Calculated properties

r2SCAN molecular dynamics gives the N primary knock-on atom (PKA) in BN (space group F-43m) (PKA bonded to 4 B, 184-atom supercell, T = 0 K, recoil about 3° off [111] and 68° from the direction to a bonded neighbor, impact parameter 0.2 Å with the B atom 4.7 Å ahead, single trajectory at a PKA energy of 32.6 eV) a primary knock-on atom (PKA) kinetic energy Ek at a simulation time of 25.94 fs of 2.25 eV, a primary knock-on atom (PKA) kinetic energy Ek at a simulation time of 40.53 fs of 0.13 eV, a primary knock-on atom (PKA) kinetic energy Ek at a simulation time of 59.74 fs of 0.75 eV, a primary knock-on atom (PKA) kinetic energy Ek at a simulation time of 87.04 fs of 0.04 eV and a primary knock-on atom (PKA) kinetic energy Ek at a simulation time of 130.66 fs of 0.09 eV. r2SCAN+rVV10 predicts that a top Ti atom (originally bonded to 4 O and 2 F) carrying 1 NMe2 (the surface has 1 F fewer) on fluorinated anatase TiO2(101) at 10.3 F/nm² (1.16 nm^2 surface supercell) has a Bader charge of the Ti atom of 2.27 e, a summed ligand Bader charge of -0.18 e, an outward shift of the Ti atom of 0.15 angstrom, a shortest Ti–surface bond length of 1.91 angstrom and a remaining back-bond count of the Ti atom to the surface of 5. r2SCAN on HSE06 geometries gives B on Al's site next to Ge on Al's site in wurtzite AlN (space group P63mc) (charge 0, spin 1/2, about C1 symmetry) (remark: this charge is never the stable one) a combined contribution of all aluminum atoms to the net spin magnetisation of 0.13 electrons, a combined contribution of all boron atoms to the net spin magnetisation of 0.02 electrons, a combined contribution of all germanium atoms to the net spin magnetisation of 0.29 electrons and a combined contribution of all nitrogen atoms to the net spin magnetisation of 0.56 electrons. rev-vdW-DF2//r2SCAN+rVV10 gives the etch step (*N)3Si(NH2) + HF(g) + H2O(g) → (*N)3SiF + H2O(g) + NH3(g) (HF replacing NH2, with H2O as the proton's relay) on (10-10)-oriented β-Si3N4 covered by NH2 and NH species at respective areal densities of 4.5 and 4.5 per nm² (supercell cross-section 1.32 nm²) (remark: r2SCAN+rVV10 missed its lab check on barriers; a proton is already shared or passed in the adsorbed state) a barrier height ΔE‡ above the adsorbed pre-reaction complex of 0.84 eV. RPBE//rev-vdW-DF2 predicts that the reaction Al(N(CH3)2)I2* → Al(N(CH3)2)I* + I* on Al/Cu-terminated θ-CuAl2(101) (remark: this method puts whole depositions too far uphill) has a reaction energy E_rxn, non-interacting separate adsorbates of -0.15 eV. DD-r2SCAN predicts that a defect pair of an O monovacancy and N at the O position in β-Ga2O3 (3-fold Ga-coordinated O site (mean distance 1.91 Å) and 4-fold Ga-coordinated O site (mean distance 2.01 Å), total magnetic moment 0 μB for q = +1 and 1 μB for q = 0, metastable configuration for q = +1) (remark: one charge is never the lowest (negative U); one vibration describes it poorly; the host also self-traps holes; such values missed their lab check) has an emission bandwidth at 0 K for hole capture by a center of charge 0 of 0.49 eV. r2SCAN with HSE06 band edges predicts that Ni on Sn's site in Zn2SnO4 (space group P4122) (remark: less sure for a partly filled d or f shell; a lower state may be missing; the carriers may be the host's own; a charge may not be stable; the host's gap may be too narrow; this method missed its lab check) has a charge-state transition level (2+/0) referenced to the VBM of 0.38 eV and a charge-state transition level (2+/0) under the CBM of 2.89 eV. HSE06 hybrid DFT gives the Si3≡Si• center with its central Si replaced by B near the interface between HfSiO4 and Si(001) (0.6 Å inside the Si from interface 2, where its bottom (001) surface meets HfSiO4) (remark: one site in one model) a M_tot (spin) for charge state 0 of 0.00 μ_B, a minimum bond length at the B atom (B–Si bond), charge state 0 of 2.019 angstrom and an intrinsic atomic orbital charge, B atom, q = 0 of -0.45 e. r2SCAN+rVV10 on rescaled r2SCAN geometries predicts that O bound to the Zr vacancy in ZrSi2 (space group Cmcm) (O at a site neighboring 2 Si) (remark: not checked against measurements) has an interstitial O–vacancy binding energy without zero-point correction (positive = attractive) of 0.70 eV and an O–vacancy binding energy (relative to interstitial O, positive for attraction, with r2SCAN ZPE correction) of 0.70 eV. r2SCAN meta-GGA predicts that a defect pair of a substitutional In atom and a substitutional Al atom in Si (N↑ − N↓ equivalent to 0 μB at q = 0 and 1 μB at q = -1) has a mass-weighted lattice relaxation ΔQ between the 0 and -1 charge states of 1.55 amu^½ Å and a largest shift in atomic position between the relaxed 0 and -1 charge states of 0.13 angstrom. HSE06 on r2SCAN geometries predicts that a Zn atom (bonded to 4 O; 3.62 Å from the defect) at an O vacancy holding two H (charge +2; as one H on metal and a hydroxyl; the missing O was bonded to 4 Zn; nearest metals Zn at 1.9 Å, Zn at 1.9 Å, Zn at 2.3 Å, Zn at 2.9 Å and Zn at 3.1 Å) in a-Ga-Zn-O (cation ratio Ga:Zn = 1:5) (remark: such values missed their lab check; a learned potential made the glass) has a QCC C_Q for Zn-67 of 15.5 MHz. r2SCAN with HSE06 band edges gives the Co interstitial in ordered Hf0.5Zr0.5O2 (space group P-1) (ordered alloy, under the most favorable growth conditions for the defect, Δμ_Co = 0 eV relative to the elemental phase) (remark: a lower state may be missing; the defect may not keep this charge in a larger cell; an unsure finite-size correction; not checked against measurements) a charge-state +5 formation energy (EF at the VB maximum) of -4.55 eV. r2SCAN-D4//ωB97X-D3(BJ) gives the gas-phase dissociation TiPh(OMe)3 → TiPh(OMe)2 + OCH3 (remark: not checked against measurements) a bond cleavage energy at 0 K of 4.35 eV. HSE06 hybrid DFT gives Ni at the Zn position in ordered Mg0.5Zn0.5Se (space group P-4m2) (chemically ordered alloy) (remark: less sure for a partly filled d or f shell; the host's gap may be too narrow; this method missed its lab check) a charge-state transition level (0/1−) referenced to the VBM of 2.24 eV and a charge-state transition level (0/1−) under the CBM of 0.70 eV. harmonic transition-state theory on r2SCAN+rVV10//rev-vdW-DF2 gives Zr(CH3C(CH2)CH3)I3(ads) → ZrI3(ads) + CH3C(CH2)CH3(ads) on D0₂₃ ZrAl3(110) (Al-terminated) (remark: the same calculation in rev-vdW-DF2 missed its lab check on barriers; only an estimate, as no saddle converged) a decadic logarithm of the forward rate coefficient in s⁻¹ at 200 °C of 2.8, a decadic logarithm of the forward rate coefficient in s⁻¹ at 300 °C of 5.0, a decadic logarithm of the forward rate coefficient in s⁻¹ at 400 °C of 6.4 and a log10 of the backward rate constant in site⁻¹ s⁻¹ at 300 °C and unit coverages of 7.4. r2SCAN on HSE06 geometries gives Mg on Ga's site next to Zn on Ga's site in zinc-blende GaP (space group F-43m) (charge -1, spin 1/2, about Cs symmetry, nucleus: P with 3 Ga at 2.34 to 2.36 Å and 1 Zn at 2.40 Å, 3.68 Å from the atom with the most spin) (remark: probably depends on the cell's size; the isotropic part lacks core polarization) an isotropic hfcc a(³¹P) of 96.2 MHz and a b(³¹P) (A∥ = a + 2b) of 46.2 MHz. HSE06 hybrid DFT predicts that the Mo interstitial in corundum (Al2O3) (charge +2, spin 1, about S6 symmetry, nucleus: Al with 6 O at 1.79 to 2.13 Å, 2.3 Å from the atom with the most spin, mean of 2 alike) (remark: the isotropic part lacks core polarization) has an aluminum-27 A-tensor principal value closest to zero of -18.7 MHz, an intermediate-magnitude principal component of A(²⁷Al) of -20.3 MHz and an aluminum-27 A-tensor principal value with the largest magnitude of -20.3 MHz. PW6B95-D3(BJ)//ωB97X-D3(BJ) gives the gas-phase oxidative addition Ru(tmm)(CO)2 + H2S → RuH(tmm)(SH)(CO)2 (tmm: trimethylenemethane) (remark: the same calculation in ωB97M-V missed its lab check on transition metals' reaction enthalpies; a species has a lower, rearranged form; a species is a high-lying triplet, not what would really form) a molar reaction enthalpy ΔrH at T = 298 K of 84.5 kJ mol⁻¹. HSE06 on r2SCAN geometries predicts that an O atom (bonded to 2 In and 2 Zn; 2.85 Å from the defect) at an O vacancy holding two H (charge 0; as two H on metals; the missing O was bonded to 2 In, 1 Ga and 1 Zn; nearest metals In at 2.0 Å, Ga at 2.3 Å, Zn at 2.6 Å, In at 2.6 Å and Zn at 3.5 Å) in amorphous InGaZnO4 of low density (4.75 g/cm³) (remark: such values missed their lab check; a learned potential made the glass; includes a lasting rearrangement of the glass; the sign means little, as η is near 1) has a nuclear quadrupole coupling constant C_Q of ¹⁷O of -1.97 MHz. HSE06 hybrid DFT predicts that Te on O's site in monoclinic ZrO2 (space group P21/c) (charge +1, spin 1/2, on the O site with 3 Zr at a mean 2.09 Å, about C1 symmetry, nucleus: O with 3 Zr at 2.07 to 2.22 Å, 3.03 Å from the atom with the most spin) (remark: this charge is never the stable one) has a smallest-magnitude principal value of the ¹⁷O hyperfine tensor of -3.75 MHz, an intermediate-magnitude principal value of the ¹⁷O hyperfine tensor of -3.88 MHz, a largest-magnitude principal value of the ¹⁷O hyperfine tensor of -12.3 MHz and a core correction A1c to the ¹⁷O Fermi-contact hyperfine coupling of 2.05 MHz. binary-encounter-Bethe (BEB) theory on Hartree-Fock orbitals with an ωB97M-V threshold gives gaseous CrO2(OiPr)2 (name: diisopropoxodioxochromium) (remark: not checked against measurements; its ionization threshold is unsure) a kiz (Maxwellian, Te = 2 eV) of 1.9e-16 m³/s, a kiz (Maxwellian, Te = 3 eV) of 2.1e-15 m³/s, a kiz (Maxwellian, Te = 5 eV) of 1.8e-14 m³/s and a kiz (Maxwellian, Te = 10 eV) of 1.2e-13 m³/s. r2SCAN+rVV10 gives a gain peak (mostly the O-H stretch of OH bonded to Si) in the infrared difference spectrum (after less before, reacting groups only, field normal to the surface, 20 cm-1 line width) of the step O-SiMe3* + Si2Cl6 → O-Si(SiCl3)Cl2* + SiMe3Cl (earlier: SiMe3(NMe2) binds at O-H and loses NMe2 as HNMe2; SiCl3 = trichlorosilyl) on low-cristobalite SiO2(101) (single-silanol coverage: 4.9 nm⁻²) (supercell cross-section 1.6 nm²) (remark: not checked against measurements; the product may have lower forms) a per-cell gain in infrared absorption intensity, given as that of one equally tall line of 46 km/mol. ωB97X-D3(BJ) predicts that the reactant complex of the gas-phase protolysis Ta(CH3O)(CH3)3Cl + CH3OH → Ta(CH3O)2(CH3)3 + HCl (singlet) has an entropy change from the isolated reactants at 298 K and 1 bar of -161.8 J/(mol K) and a Hirshfeld group charge Q of the atoms originating from the first reactant of -0.16 e. optB88-vdW//rev-vdW-DF2 predicts that O3 adsorbed on Rh(111) precovered with 1.9 (MeCp) per nm² (1.57 nm² cell) (remark: the same calculation in rev-vdW-DF2 missed its lab check on clean surfaces; an adsorbed state may be short-lived; it may split as it lands) has a chemisorption or physisorption energy (negative if bound) of -3.09 eV.